CaP2Se6Sn in P-1 | PBEsol, on the structure from r2SCAN | ε∞ (PBEsol): 9.24